Simulation summary

We ran r2SCAN on an In atom (bonded to 5 O; 3.65 Å from the defect) at interstitial H (charge +1; as a hydroxyl; nearest metals Ga at 2.5 Å, In at 2.7 Å, In at 2.9 Å, Zn at 3.1 Å and Ga at 3.1 Å) in amorphous oxide with a metal composition of In:Ga:Zn = 2:3:1 (remark: not checked against measurements; a learned potential made the glass; without the cell's charged background, about 0.2 eV higher per unit of positive charge; with the core hole its sign may differ) and found that its initial-state In 1s binding-energy shift (relative to its element's mean in the defect-free film) is 0.01 eV and its initial-state In 1s binding-energy shift (relative to the same atom without the defect) is 0.08 eV.
When an In atom (bonded to 5 O; 3.56 Å from the defect) at an O vacancy holding one H (charge -1; as H on metal; the missing O was bonded to 1 Ga and 3 Zn; nearest metals Zn at 1.7 Å, Ga at 2.1 Å, Zn at 2.5 Å, Zn at 2.8 Å and In at 2.8 Å) in amorphous oxide with a metal composition of In:Ga:Zn = 2:1:2 is calculated with r2SCAN (remark: not checked against measurements; a learned potential made the glass; it may ionize in a larger cell; metals trap two of the electrons, and in HSE06 such forms are almost never as stable as charge +1; without the cell's charged background, about 0.2 eV higher per unit of positive charge; with the core hole its sign may differ), the initial-state In 1s binding-energy shift (relative to its element's mean in the defect-free film) is 0.32 eV and the initial-state In 1s binding-energy shift (relative to the same atom without the defect) is 0.08 eV.
When an In atom (bonded to 5 O; to 6 O without the defect; 2.58 Å from the defect) at interstitial H (charge +1; as a hydroxyl; nearest metals Ga at 2.4 Å, In at 2.6 Å, In at 2.8 Å, In at 2.9 Å and Zn at 3.2 Å) in amorphous oxide with a metal composition of In:Ga:Zn = 10:1:1 is calculated with r2SCAN (remark: not checked against measurements; a learned potential made the glass; includes a lasting rearrangement of the glass; without the cell's charged background, about 0.2 eV higher per unit of positive charge; with the core hole its sign may differ), the initial-state In 1s binding-energy shift (relative to its element's mean in the defect-free film) is -0.46 eV and the initial-state In 1s binding-energy shift (relative to the same atom without the defect) is -0.21 eV.
When an In atom (bonded to 5 O; 3.94 Å from the defect) at an O vacancy holding two H (charge +2; as one H on metal and a hydroxyl; the missing O was bonded to 3 In; nearest metals In at 1.9 Å, In at 2.2 Å, In at 2.7 Å, In at 3.1 Å and In at 3.3 Å) in amorphous In-Zn oxide (In:Zn = 5:1) is calculated with r2SCAN (remark: not checked against measurements; a learned potential made the glass; without the cell's charged background, about 0.2 eV higher per unit of positive charge; with the core hole its sign may differ), the initial-state In 1s binding-energy shift (relative to its element's mean in the defect-free film) is -0.03 eV and the initial-state In 1s binding-energy shift (relative to the same atom without the defect) is 0.19 eV.
We ran r2SCAN on an In atom (bonded to 5 O; 2.54 Å from the defect) at an O vacancy (charge 0; the missing O was bonded to 3 In; nearest metals In at 1.9 Å, In at 2.0 Å, In at 2.5 Å, Zn at 3.0 Å and Zn at 3.1 Å) in amorphous indium zinc oxide with an atomic In:Zn ratio of 2:1 (remark: not checked against measurements; a learned potential made the glass; with the core hole its sign may differ) and found that its initial-state In 1s binding-energy shift (relative to its element's mean in the defect-free film) is 0.31 eV and its initial-state In 1s binding-energy shift (relative to the same atom without the defect) is 0.15 eV.
When an In atom (bonded to 6 O; 3.85 Å from the defect) at interstitial H (charge -1; as H on metal; nearest metals In at 1.8 Å, In at 2.2 Å, In at 2.8 Å, Ga at 3.6 Å and In at 3.6 Å) in amorphous oxide with a metal composition of In:Ga:Zn = 3:1:1 is calculated with r2SCAN (remark: not checked against measurements; a learned potential made the glass; the structure isn't a minimum in HSE06; usually not the lowest form at this charge; includes a lasting rearrangement of the glass; without the cell's charged background, about 0.2 eV higher per unit of positive charge; with the core hole its sign may differ), the initial-state In 1s binding-energy shift (relative to its element's mean in the defect-free film) is 0.14 eV and the initial-state In 1s binding-energy shift (relative to the same atom without the defect) is 0.18 eV.
When an In atom (with a share of the trapped electrons; neighbours O at 2.16, 2.23, 2.31, 2.31 and 2.51 Å; nearest metal Ga at 2.61 Å; 3.75 Å from the defect) at interstitial H (charge -1; as a hydroxyl; nearest metals Ga at 2.3 Å, In at 2.5 Å, In at 2.5 Å, In at 2.8 Å and Ga at 3.1 Å) in amorphous In-Ga oxide (In:Ga = 1:2) is calculated with r2SCAN (remark: not checked against measurements; a learned potential made the glass; metals trap two of the electrons, and in HSE06 such forms are almost never as stable as charge +1; includes a lasting rearrangement of the glass; without the cell's charged background, about 0.2 eV higher per unit of positive charge; with the core hole its sign may differ), the initial-state In 1s binding-energy shift (relative to its element's mean in the defect-free film) is 0.16 eV and the initial-state In 1s binding-energy shift (relative to the same atom without the defect) is 0.46 eV.
When an In atom (bonded to 6 O; 2.60 Å from the defect) at interstitial H (charge +1; as a hydroxyl; nearest metals In at 2.5 Å, In at 2.6 Å, In at 2.6 Å, In at 2.7 Å and Ga at 2.8 Å) in amorphous oxide with a metal composition of In:Ga:Zn = 4:1:1 is calculated with r2SCAN (remark: not checked against measurements; a learned potential made the glass; without the cell's charged background, about 0.2 eV higher per unit of positive charge; with the core hole its sign may differ), the initial-state In 1s binding-energy shift (relative to its element's mean in the defect-free film) is 0.16 eV and the initial-state In 1s binding-energy shift (relative to the same atom without the defect) is 0.19 eV.